First-principles data

Within transition-state theory on optB88-vdW//r2SCAN+rVV10 (no better than guessing on published processes), the initial uptake of WCl5 with no inhibitor on bare W(110) vs. a-SiO2 (4.1 OH/nm²) (precursor at 10 Pa) (remark: r2SCAN+rVV10 missed its lab check on sticking probabilities; first steps on ideal surfaces, not a film's selectivity; one patch of a glass that a learned potential made; the slab has a lower form; this approach missed its lab check on selectivity; uptake on W(110) may be too high) is found to have a log10 of the uptake selectivity for W(110) over SiO2 (ratio of rates) at 250 °C of 0.1, a log10 of the uptake selectivity for W(110) over SiO2 (ratio of rates) at 400 °C of 0.7 and a log10 of the uptake selectivity for W(110) over SiO2 (ratio of rates) at 550 °C of 1.2.